First-principles data

Q: What does GGA-PBEsol give for Nb2Pt (I4/mcm) (at 6 GPa) (remark: without LO-TO splitting)?
A: The ω_max(Γ) is 280 1/cm.

Task: estimate the N12 result for SrCaAuSb (F-43m).
Answer: bulk modulus B_0 43 GPa

Q: What does SCAN+rVV10 give for Cd2In2O5 (R3m)?
A: The m_e* is 0.12 mₑ.

Task: estimate the GGA-PBEsol result for CaRu2P2 (I4/mmm).
Answer: ΔE_f -0.98 eV per atom

Q: What does rVV10 give for HfSnSe2Te2 (P-3m1)?
A: The c33 is 36.00 GPa, the c44 is 4.60 GPa and the Poisson's ratio (Voigt–Reuss–Hill average) is 0.326.

Task: estimate the r²SCAN result for ordered ZrIn0.5Al0.5 (I-4m2).
Answer: lattice parameter a 4.168 Å, lattice constant c 9.717 Å, volumetric mass density 6.380 g/cm³ and avg. NN distance r_NN 2.947 Å

Q: What does GGA-PBEsol give for SrHfNb2O8 (C2/m)?
A: The mean clamped-ion dielectric constant is 3.607 and the mean long-wavelength refractive index is 1.899.

Task: estimate the Stillinger-Weber (force field) result for ordered ZnS0.75Se0.25 (P-4m2).
Answer: lowest zone-centre optic mode frequency (negative when imaginary) 75.46 1/cm

Task: estimate the PET-OMat-S (machine-learned potential) result for TaPdGe2 (P4/nmm).
Answer: cell volume per atom 16.4 A^3/atom

Q: What does r²SCAN give for CaLaZnNbO6 (P1)?
A: The static relative permittivity is 61.2.

Task: estimate the SCAN result for ScCu3In2O6 (P-3m1) (remark: doubtful: it includes the strain energy of another functional's geometry).
Answer: ΔE_f -1.79 eV per atom

Q: What does GGA-PBEsol give for Sc3Au2Zn3 (P-62m)?
A: The bulk modulus B_0 is 93 GPa.

Q: What does GGA-PBEsol give for Ga4Al2N3As3 (P-4m2)?
A: The density of states within about 0.4 eV of the Fermi energy is 0.156 states/eV per atom.

Task: estimate the SCAN result for WSeTe (C2/m) (-1% biaxial strain in the (100) plane).
Answer: density of states within about 0.2 eV of the Fermi energy 0.233 states/eV per atom

Task: estimate the r²SCAN result for Ba3BeN2S (P4/mmm).
Answer: m_e* 0.47 mₑ

Q: What does r²SCAN give for Cu5InTe (P4/mmm) (with the lattice vectors of Ni5InTe)?
A: The computed E_g is 0.00 eV.